Crystal & Symmetry & System & Method & Remark & Result \\
\hline
GaAl6P3As4 & P-1 & neutral antisite Ga on the Al sublattice (next to 1 As and 5 P), 28-atom host supercell & OFR2 & - & average DOS within approximately ±0.4 eV of the Fermi level 0.376 states/eV per atom \\
Zr5Ga4 & P63/mcm & Hg substituting for Ga (8-fold site), 1 in 16 & GGA-PBEsol & - & average DOS within approximately ±0.4 eV of the Fermi level 0.889 states/eV per atom \\
Hf7NbRh2Zn2 & I4/mmm & large pair separation & HSE & - & average DOS within approximately ±0.4 eV of the Fermi level 0.488 states/eV per atom \\
Zr3V2Ag & P4/mmm & - & HSE & - & average DOS within approximately ±0.4 eV of the Fermi level 1.035 states/eV per atom \\
Ti2PtGe2 & P4/mbm & - & HSE & - & average DOS within approximately ±0.4 eV of the Fermi level 0.442 states/eV per atom; Hill-averaged shear modulus G_H 80.79 GPa; Young's modulus (Voigt–Reuss–Hill average) 209.1 GPa; C11 286.9 GPa; C12 136.2 GPa; C13 123.0 GPa \\
Ba3Pt7Sn2 & C2/m & neutral antisite Ba on the Pt sublattice (6-fold site), 36-atom host supercell & GGA-PBEsol & - & average DOS within approximately ±0.4 eV of the Fermi level 0.422 states/eV per atom \\
Sn2GeSi & Ama2 & neutral Ge vacancy, 32-atom cell & GGA-PBEsol & - & average DOS within approximately ±0.4 eV of the Fermi level 0.194 states/eV per atom \\
Ba2Bi & I4/mmm & Pb-for-Bi substitution, sublattice concentration 1/10 & HSE & doubtful: the average over energy may be far from the value at the Fermi level itself, and can even change the other way & average DOS within approximately ±0.4 eV of the Fermi level 0.375 states/eV per atom \\
Mg7TiH16 & Fm-3m & - & r2SCAN+SOC & - & average DOS within approximately ±0.4 eV of the Fermi level 0.054 states/eV per atom; max. atomic spin moment m_s 1.175 μB; maximum absolute local orbital moment 0.010 μB \\
Hf2CuGa & Fm-3m & Co-for-Cu substitution, 25% Co doping & AM05 & doubtful: the cells may differ in a second way, such as a distortion that only some of them made, so their differences needn't come from the stated change & average DOS within approximately ±0.4 eV of the Fermi level 0.641 states/eV per atom \\
L12 Ag3In & - & Ni-for-Ag substitution, 4.17% Ni doping & GGA-PBEsol & doubtful & average DOS within approximately ±0.4 eV of the Fermi level 0.342 states/eV per atom \\
Fe4RhNi3 & Pmma & Pd-for-Rh substitution, sublattice concentration 1/4 & r²SCAN & doubtful: the cells may differ in a second way, such as a distortion that only some of them made, so their differences needn't come from the stated change & average DOS within approximately ±0.4 eV of the Fermi level 0.717 states/eV per atom; spin polarization near E_F -59.87 %; net μ_spin per cell 58.25 μB; max. atomic spin moment m_s 3.104 μB \\